Simulation summary

gaseous Ir(SiH3)(CO)2, name: dicarbonyl(silyl)iridium; ωB97M-V//ωB97X-D3(BJ); energy of the relaxed cation relative to the cation at the neutral geometry: -0.58 eV; change in anion energy upon geometry optimization from the neutral structure: -0.22 eV
polar orthorhombic ZrO$_{2}$ (space group 29) with cation-site Ba at 3.12% and compensating O vacancies on 1.56% of the O sublattice, (111) film, -3% biaxial strain, Zr$_{31}$BaO$_{63}$ SQS cell, homogeneous polarization switching via Pbcm with O crossing the cation planes; DFT-LDA (remark: the same calculation in r2SCAN+rVV10 missed its lab check; real films switch at far lower fields); intrinsic E$_{c}$ from the steepest slope of the path (forward): 13.5 MV/cm; intrinsic coercive field from max. dE/dP along the path, backward switching: 16.6 MV/cm
beta-N$_{4}$Si$_{3}$ (space group P6$_{3}$/m), phosphorus–phosphorus complex (P$_{Si}$–P$_{Si}$), charge 0, Cs symmetry, local vibrational mode: the 2nd highest of 4, mostly of atoms other than the defect's P, in a phonon gap; PBEsol at r²SCAN's lattice (remark: its lab check passed, but had no case like this); mode frequency (harmonic): 831 cm-1
a free-standing (001) film of 6 cation layers cut from polar orthorhombic (Pca21) Hf0.5Zr0.5O2, polar axis c, Hf and Zr in alternate planes, with 1 × (O replaced by 2 F) on each face per 26 Å² cell, faces named by its polarization as cut; r²SCAN+rVV10 (remark: not checked against measurements; the film left that phase as it relaxed, and what it became depends on the search); interlayer relaxation between cation layers 1 and 2 relative to the bulk (numbered from the positive polar surface): 2.8 %; interlayer relaxation between cation layers 2 and 3 relative to the bulk (numbered from the positive polar surface): 4.3 %; interlayer relaxation between cation layers 3 and 4 relative to the bulk (numbered from the positive polar surface): 3.4 %; interlayer relaxation between cation layers 4 and 5 relative to the bulk (numbered from the positive polar surface): 3.8 %; interlayer relaxation between cation layers 5 and 6 relative to the bulk (numbered from the positive polar surface): 4.1 %
bare α-Al2O3(0001), surface Al atom (bonded to 3 O, and to N of the adsorbate; 0.3 Å above the adsorbate-free surface's top heavy atom; one of 2 alike) beside intact adsorbed SiMe2(NMe2)2, coverage 0.73 per nm²; r²SCAN on r²SCAN+rVV10 geometries (remark: at best metastable, as a reacted form is lower); atoms-in-molecules (AIM) charge on Al in the ground state: 2.47 e; atoms-in-molecules (AIM) charge on Al with the core vacancy present and its charge counted: 2.92 e; range of initial-state Al 2p3/2 core-level shifts among like atoms (max − min): 0.05 eV
the gas-phase protolysis SiH3N(CH3)2 + N2H4 → SiH2(N(CH3)2)(NHNH2) + H2; CCSD(T)//ωB97X-D3(BJ); ΔH$_{rxn}$ at 298 K: -58.5 kJ mol⁻¹
MoCl + CO dissociation channel of the isolated MoCl(CO) molecule; PBE0-D3(BJ)//ωB97X-D3(BJ) (remark: not checked against measurements); D_0: 1.57 eV
In$_{2}$O$_{3}$ in the amorphous phase, O atom (bonded to 3 In; 3.85 Å from the defect) at an O vacancy (charge 0; the missing O was bonded to 4 In; nearest metals In at 1.8 Å, In at 2.0 Å, In at 2.6 Å, In at 3.0 Å and In at 3.7 Å); r2SCAN meta-GGA (remark: not checked against measurements; a learned potential made the glass; it may ionize in a larger cell; with the core hole its sign may differ); O 1s XPS binding energy shift (initial-state approximation) referenced to the mean of all O sites in the defect-free film: 0.17 eV; initial-state O 1s core-level shift (CLS) from the same atom's binding energy in the pristine structure: 0.11 eV
amorphous WO$_{3}$ with 4.1 OH/nm² (model of the native oxide on W), reaction O-H* + Hf(OiPr)4 → O-Hf(OiPr)3* + iPrOH (Hf(OiPr)4 = tetraisopropoxohafnium), 1.46 nm² slab cell, gas phase at 10 Pa; transition-state theory on r²SCAN+rVV10 (remark: not checked against measurements; an upper limit; one patch of a glass that a learned potential made; other bonds change too); activation energy from the local Arrhenius slope for gaseous product desorption at 250 °C: 1.15 eV; log10 of the frequency factor for desorption of the gaseous product in s⁻¹ at 250 °C: 18.5; log10 k in s⁻¹ for the product desorption step at 250 °C: 7.4
gas-phase reaction GeH3(OMe) → GeH4 + HCHO; r²SCAN-D4//PBE0-D3(BJ) (remark: not checked against measurements; a structure keeps a stray imaginary mode); enthalpy of activation, ΔH‡, at T = 298 K for one step: 266.4 kJ mol⁻¹
RuCp2 adsorbed on amorphous InGaZnO4 with 6.9 OH per nm², molecular adsorbate, areal density 0.86 nm⁻²; ωB97M-V//r²SCAN+rVV10 (remark: not checked against measurements; one small patch, and a learned potential made the glass; the surface is metastable, as it has a lower form); binding energy to the surface (negative if bound): -1.01 eV
gas-phase reaction Al(iPr-amd)(C2H5)2 → AlH(iPr-amd)(C2H5) + C2H4, iPr-amd: N,N'-diisopropylacetamidinate; CCSD(T)//PBE0-D3(BJ) (remark: the same calculation in ωB97M-V missed its lab check); enthalpy of reaction at 298 K: 117.7 kJ mol⁻¹